Task: estimate the r²SCAN result for RhSr2O4 [I4/mmm] (remark: the magnetic order is undecided).
Answer: magnetic moment 0.15 μB per atom

Q: What does HSE give for ScGaN2 [Pna21]?
A: The magnetic moment is 0.00 μB per atom.

Task: estimate the r²SCAN result for PdKP [P2_13].
Answer: magnetic moment 0.00 μB per atom

Task: estimate the r²SCAN result for Pt4Sr3As4 [Immm].
Answer: magnetic moment 0.00 μB per atom

Task: estimate the r2SCAN+rVV10 result for ordered Mg0.75Zn0.25O [Pmn2_1].
Answer: magnetic moment 0.00 μB per atom

Task: estimate the r²SCAN result for KSrYWO6 [F-43m].
Answer: magnetic moment 0.00 μB per atom

Q: What does r²SCAN give for ZnHf2 [I4/mmm]?
A: The magnetic moment is 0.00 μB per atom.

Q: What does optB86b-vdW give for PdMg2Sr [Cmcm]?
A: The magnetic moment is 0.00 μB per atom.

Task: estimate the r2SCAN+rVV10 result for In3SbSe6 [P-1].
Answer: magnetic moment 0.00 μB per atom

Task: estimate the optB86b-vdW result for SnTe2 [P-3m1].
Answer: magnetic moment 0.00 μB per atom

Task: estimate the r²SCAN result for CdCu2Sm2 [P4/mbm] (remark: 4f moments left out).
Answer: magnetic moment 0.00 μB per atom

Task: estimate the r2SCAN+U result for Sr2GaNbO6 [I4/m].
Answer: magnetic moment 0.00 μB per atom